Simulation summary

According to PBEsol+D3(BJ), ordered Li0.5Na0.5PbBr2.5Cl0.5 in P1 (remark: doubtful: it includes the strain energy of another functional's geometry) has a mixing energy relative to LiNaPb2Cl6 and LiNaPb2Br6 in the R3 structure of 0.584 meV atom⁻¹.